| Formula | Symmetry | Functional | Remark | Result |
|---|---|---|---|---|
| AgCuAuI2Br2 | Ama2 | r2SCAN-L | doubtful: it includes the strain energy of another functional's geometry | formation enthalpy -0.3 eV/atom |
| AlBNSb | P3m1 | r2SCAN+rVV10 | - | length of lattice vector a 3.241 Å; lattice parameter c 19.59 Å; theoretical density 4.851 g/cm^3; avg. NN distance r_NN 1.986 Å; min. B–1NN distance 1.461 Å; maximum distance from B to its first-shell neighbors 2.183 Å |
| Ca3Sr3Ge10 | C2 | r2SCAN | - | theoretical density 4.739 g/cm^3; avg. NN distance r_NN 2.811 Å; length of lattice vector a 7.995 Å; b 9.814 Å; lattice parameter c 9.909 Å; lattice parameter β (conventional cell) 90.12 degrees |
| delafossite GaCuO2 | - | PBEsol | - | effective mass of electrons 0.47 m_0 |
| W4SO7 | R3 | r2SCAN | - | formation enthalpy -1.5 eV/atom |
| C4H5AsO4S | P-1 | r2SCAN+rVV10 | - | bulk modulus 11 GPa |
| Pd4CdAg2 | Immm | PBEsol | - | DOS within ~0.2 eV of E_F 0.615 states/eV per atom |
| GaCuCl4 | I-4 | r2SCANh | - | theoretical minimum direct band gap 3.438 eV |